Computed values

With DFT-PBEsol, we obtain for HfTiS4 (#82) an incompressibility of 12 GPa. Calculations on Zn3PbTe4 (Pm-3m) with MACE-MPA-0 (machine-learned potential) yield an incompressibility of 44 GPa. Calculations on VCuSn2 (#123) with N12 (remark: not the ground state; doubtful) yield an incompressibility of 107 GPa. Calculations on Hf2MnSe4 (#12) with SevenNet-l3i5 (machine-learned potential) yield an incompressibility of 63 GPa. Calculations on ZnAt2 (I-42d) with DFT-PBEsol yield an incompressibility of 10 GPa. With DFT-PBEsol, we obtain for SrLaPt2P2 (#164) an incompressibility of 107 GPa. With PET-OMat-S (machine-learned potential), we obtain for Pb2Hg2Se3Te (#156) an incompressibility of 36 GPa. With DFT-PBEsol, we obtain for SrCaSe4 (#125) an incompressibility of 50 GPa. Calculations on CaB2S4 (#66) with DFT-r2SCAN yield an incompressibility of 54 GPa. With PET-OMAD-S (machine-learned potential), we obtain for NbVRu3Pb2 (#160) an incompressibility of 183 GPa. Calculations on AgCd2InSe4 (#8) with PET-MAD-S 1.6 (machine-learned potential) yield an incompressibility of 44 GPa. With PET-MAD-S 1.6 (machine-learned potential), we obtain for AlNbCN (#187) an incompressibility of 242 GPa. Calculations on Mg3TaSe4 (#65) with MACE-MPA-0 (machine-learned potential) yield an incompressibility of 71 GPa. Calculations on Ag4Sn (R-3m) with PET-OMat-S (machine-learned potential) yield an incompressibility of 73 GPa. Calculations on Sc3SnC2 (P63/mmc) with SevenNet-l3i5 (machine-learned potential) yield an incompressibility of 94 GPa. Calculations on Au2CdGeTe4 (Amm2) with MACE-MPA-0 (machine-learned potential) yield an incompressibility of 36 GPa. Calculations on lithium tetracyanoborate (LiBC4N4) (#215) with WC yield an incompressibility of 29 GPa. With DFT-PBEsol, we obtain for WNi3 (#59) an incompressibility of 275 GPa. Calculations on InTe (Fm-3m) with MACE-MPA-0 (machine-learned potential) yield an incompressibility of 36 GPa. Measurements on it find a bulk modulus of 69.7 GPa (6-coordinate). With PET-OMat-S (machine-learned potential), we obtain for Fe4Ni5Pt (#38) an incompressibility of 175 GPa. With DFT-HSE06, we obtain for MnP-type palladium monosilicide an incompressibility of 167 GPa. With DFT-HSE06, we obtain for MnGe2 (#139) (remark: doubtful) an incompressibility of 62 GPa. With DFT-PBEsol, we obtain for CuIn3As2S2 (#115) an incompressibility of 65 GPa. Calculations on In2CO (#166) with MACE-MPA-0 (machine-learned potential) yield an incompressibility of 115 GPa.